the Mo_Cu substitutional defect at the (101) symmetric [010]-tilt grain boundary in θ-CuAl2 (X_Cu substitutional at the GB, distance to GB plane 1.3 Å, one X atom per 0.92 nm²) was studied in DFT (r2SCAN) (remark: not checked against measurements; a lower structure of the clean boundary exists; the solute relaxes over 1 Å off that site), where its impurity segregation energy with respect to a substitutional lattice site in bulk CuAl2 (negative if bound) equals -0.26 eV.